Calculated properties

According to HSE06, a (11-20) film of Zr4CSb2As (about 7 Å thick, with Bi for the outermost Sb) has a DOS near E<sub>F</sub> (about ±0.2 eV) of 0.507 states/eV per atom. According to OFR2, HfGe (space group Fm-3m) has a DOS near E<sub>F</sub> (about ±0.2 eV) of 0.238 states/eV per atom and a mean magnitude of the group velocity on the Fermi surface of 5.306 10⁵ m/s. At the HSE06+D3(BJ) level, a two-dimensional (2D) nanosheet of Hf<sub>2</sub>VTe<sub>6</sub> (space group C2/m) (1 layer thick) shows a DOS near E<sub>F</sub> (about ±0.2 eV) of 0.161 states/eV per atom, a spin polarisation in the vicinity of the Fermi level of 18.92 % and a maximum site-projected spin moment of 2.001 Bohr magnetons. At the HSE06 level, a Sc<sub>5</sub>IrNi<sub>4</sub>(110) slab (space group P4/mmm) (film thickness 6.6 Å) (remark: doubtful) shows a DOS near E<sub>F</sub> (about ±0.2 eV) of 0.558 states/eV per atom. According to r2SCAN, a CrCo(001) slab (space group Pmma) (film thickness 12.9 Å) has a DOS near E<sub>F</sub> (about ±0.2 eV) of 1.088 states/eV per atom. According to r²SCAN+SOC, a V<sub>3</sub>PdCu(110) slab (space group I4mm) (film thickness 8.5 Å) has a DOS near E<sub>F</sub> (about ±0.2 eV) of 0.949 states/eV per atom. According to PBEsol, a ScZrGa<sub>4</sub>(010) slab (space group Imm2) (film thickness 9.8 Å) has a DOS near E<sub>F</sub> (about ±0.2 eV) of 0.474 states/eV per atom. At the LDA level, a Rb<sub>3</sub>O<sub>4</sub>F(100) slab (space group I4/mmm) (film thickness 6.1 Å) shows a DOS near E<sub>F</sub> (about ±0.2 eV) of 1.679 states/eV per atom. At the vdW-DF-cx level, a MoAl(100) slab (space group P4/nmm) (film thickness 6.4 Å) shows a DOS near E<sub>F</sub> (about ±0.2 eV) of 0.906 states/eV per atom. At the r2SCAN level, a Sc<sub>3</sub>RhAl<sub>3</sub>Sn<sub>2</sub>(10-10) slab (space group P-62m) (film thickness 18.0 Å) shows a DOS near E<sub>F</sub> (about ±0.2 eV) of 0.377 states/eV per atom. At the r2SCAN level, Nb4Ru5Ir (space group P-1) shows a DOS near E<sub>F</sub> (about ±0.2 eV) of 0.601 states/eV per atom. According to r2SCAN, Ir<sub>2</sub>Rh<sub>7</sub> (space group P-31m) has a DOS near E<sub>F</sub> (about ±0.2 eV) of 1.167 states/eV per atom.